Zn3SnSi2O8 in C2/m by SCAN (remark: doubtful: it includes the strain energy of another functional's geometry) -> formation energy -2.0 eV per atom
CuSbS in Pmn21 by HSE06 hybrid DFT (remark: doubtful: it includes the strain energy of another functional's geometry) -> formation energy -0.1 eV per atom
face-centered cubic Rh, +2.4% strain applied along the [111] axis by PET-MAD-S 1.6 (machine-learned potential) -> E_strain 9.480 meV per atom, uniaxial stress (+ tensile, − compressive) 8.972 GPa
VTiNbS6 in Cm, -1.5% uniaxial strain along [010] by HSE06+D3(BJ) -> magnetic moment per atom 0.2 μB per atom
AmI3 in P63/m by DFT (PBEsol) (remark: doubtful) -> electronic DOS in a window of about ±0.2 eV centered on the Fermi energy 1.502 states/eV per atom, spin polarization near the Fermi level 99.46 %
MnFe5Co6 in Cmmm by HSE06 hybrid DFT -> electronic DOS in a window of about ±0.4 eV centered on the Fermi energy 0.456 states/eV per atom, spin polarization near the Fermi level -59.11 %, maximum spin magnetic moment on a single atom 3.653 μ_B
Y2RuCo3 in R-3m by MS2 -> magnetic moment per atom 0.7 μB per atom
HfTiS2Se2 in P2/m by r2SCAN+D3(BJ) -> density ρ 5.604 g/cm3, average nearest-neighbor distance ⟨d_NN⟩ 2.498 angstrom, lattice parameter a 5.977 angstrom, cell parameter along the b axis 3.585 angstrom, cell parameter along the c axis 6.204 angstrom, lattice angle β of the conventional cell 91.35 degrees
Hf4ZrTiS2Se10 in P1, (001)-plane biaxial strain: +3% by HSE06+D3(BJ) -> theoretical band-gap energy 1.0 eV
HgO in P3221, -0.75% biaxial strain in the (10-10) plane by r2SCAN-L -> theoretical lowest direct bandgap 1.619 eV
C10H4Br4N2 in Cc by PET-MAD-S 1.6+D3(BJ) (machine-learned potential) -> lowest q = 0 optical phonon frequency ν_opt (minus sign if imaginary) 30.45 1/cm
BaCa3Ge4O12 in Pm by B1WC -> theoretical lowest direct bandgap 2.870 eV
PtAgCu2 in Pmm2 by HSE03 -> electronic DOS in a window of about ±0.2 eV centered on the Fermi energy 0.258 states/eV per atom
Ca4AgSnN2 in Amm2 by r2SCAN meta-GGA -> mean atomic volume 21 Å³/atom
NiBiO4 in I41md by r2SCAN meta-GGA -> theoretical band-gap energy 0.0 eV
zinc-blende BeS in F-43m, +1.5% biaxial strain in the (111) plane, other dimensions held by DFT (PBEsol) -> CBM effective mass 0.36 m₀
Cr3Fe in Pm-3n by OFR2 (remark: doubtful) -> formation energy 0.1 eV per atom
TiMo3 in R-3m, (11-20)-plane biaxial strain: +3% by EAM (force field) -> E_strain 30.20 meV per atom, average of the two in-plane principal stresses (tension taken as positive) 9.462 GPa
Pb4SnS3Se2 in I4/mmm, at 4 GPa by AM05 -> mean atomic volume 25 Å³/atom
InGeP in P3m1 by PET-OMAD-S (machine-learned potential) -> formation energy 0.0 eV per atom
Cs2CaMn2Te4 in C2/m by DFT (PBEsol) -> maximum spin magnetic moment on a single atom 3.938 μ_B
PtCu in C2/m by DFT-LDA (remark: doubtful: it includes the strain energy of another functional's geometry) -> energy relative to the Pmmn phase -25.81 meV per atom
HfCrRuAl in F-43m by HSE06 hybrid DFT -> theoretical band-gap energy 0.6 eV
CdRhCl6 in R-3 by MS0 -> mean atomic volume 23 Å³/atom
SrAu2Se2 in C2/c by DD-r2SCANH -> theoretical lowest direct bandgap 1.415 eV
Cs2HfO3 in Cmcm by r2SCAN meta-GGA -> formation energy -2.7 eV per atom
In7Te in Fm-3m, -0.8% strain applied along the [111] axis by r2SCAN meta-GGA (remark: doubtful: the k-mesh, or the interpolation on it, may be too coarse) -> electronic DOS in a window of about ±0.2 eV centered on the Fermi energy 0.349 states/eV per atom, E_strain 0.278 meV per atom, uniaxial stress (+ tensile, − compressive) -0.426 GPa
L10 TiRh by DFT (PBEsol) -> mean Fermi velocity ⟨v_F⟩ 3.503 10⁵ m/s
WNi2 in I4/mmm, on the lattice of NbNi2 by r2SCAN+rVV10 -> electronic DOS in a window of about ±0.2 eV centered on the Fermi energy 0.578 states/eV per atom, mean Fermi velocity ⟨v_F⟩ 1.715 10⁵ m/s
SrCoIn in Pnma by DFT-LDA -> mean atomic volume 21 Å³/atom
CoAl2SO8 in Cmmm by HSE06 hybrid DFT -> formation energy -1.8 eV per atom
Au7Cu in I4/mmm by EAM (force field) -> mean atomic volume 16 Å³/atom